HISS run on YFe2Ga2C (#123) (remark: without LO-TO splitting) finished: top optical phonon = 573 cm⁻¹
MACE-MPA-0 (machine-learned potential) run on In3GaAs4 (#25) (remark: without LO-TO splitting) finished: top optical phonon = 228 cm⁻¹
DFT-r2SCAN run on TiZn5 (#65) (remark: without LO-TO splitting) finished: top optical phonon = 273 cm⁻¹
PET-MAD-S 1.6 (machine-learned potential) run on Hg2ZnSTe2 (#8) (remark: without LO-TO splitting) finished: top optical phonon = 289 cm⁻¹